{"compound": "VMo2TaS8", "space_group": "P3m1", "system": "neutral Ta-on-Mo antisite (site 2 of 2), 36-atom cell", "method": "HSE03", "remark": "doubtful", "net spin moment of the cell [μB]": 5.133}
{"compound": "Ga2S2Te", "space_group": "I4_1md, No. 109", "system": "As(Te) defect, substitution level 1/6", "method": "DFT (LDA)", "net spin moment of the cell [μB]": 1, "largest spin moment on one atom [μB]": 0.829}
{"compound": "tetragonal scheelite BiO4V", "system": "Ag(V) defect, substitution level 1/4", "method": "DFT-PBEsol", "remark": "doubtful", "net spin moment of the cell [μB]": 0.267, "largest spin moment on one atom [μB]": 0.064}
{"compound": "orthorhombic MoO3", "system": "Ge(Mo) defect, doped with 12.5% germanium", "method": "rVV10", "remark": "doubtful: the cell isn't fully relaxed", "net spin moment of the cell [μB]": 2, "largest spin moment on one atom [μB]": 0.897}
{"compound": "AlB4Mn3", "space_group": "Pmmm, No. 47", "system": "v(B) (q = 0) defect (3-fold site), 32-atom supercell", "method": "DFT-r2SCAN", "remark": "doubtful: the cell may not be fully relaxed", "net spin moment of the cell [μB]": 21.76, "largest spin moment on one atom [μB]": 2.028}
{"compound": "O4SiTi", "space_group": "P6_3mc, No. 186", "system": "v(Ti) (q = 0) defect, 36-atom supercell", "method": "mBEEF", "net spin moment of the cell [μB]": 3.999, "largest spin moment on one atom [μB]": 0.748}
{"compound": "CuO3Si", "space_group": "Pmma, No. 51", "system": "Al(Si) defect, doped with 25% aluminum", "method": "r²SCAN+rVV10", "remark": "not the ground state", "net spin moment of the cell [μB]": 3, "largest spin moment on one atom [μB]": 0.568}
{"compound": "I5Na4Tl", "space_group": "Immm, No. 71", "system": "Pb(Na) defect (site 1 of 2), substitution level 1/12", "method": "optB88-vdW", "net spin moment of the cell [μB]": 1.003, "largest spin moment on one atom [μB]": 0.258}